Computed values

We ran PET-OMat-S (machine-learned potential) on NaCuSe (P4/nmm) and found that its ΔHf is -0.60 eV per atom.

We ran PBE on Ga4Ge (R-3m) (remark: doubtful: it includes the strain energy of another functional's geometry) and found that its ΔHf is 0.14 eV per atom.